bare β-Si3N4(0001), etch step *NH + HBr(g) → Br (on 1 Si) + *NH-H (HBr splitting its H-Br bond; once the site has reacted with 1 HBr), 1.50 nm² cell
functional: r2SCAN+rVV10
remark: the surface is metastable, as it has a lower form
N–H distance of the newly created bond at the product geometry: 1.04 angstrom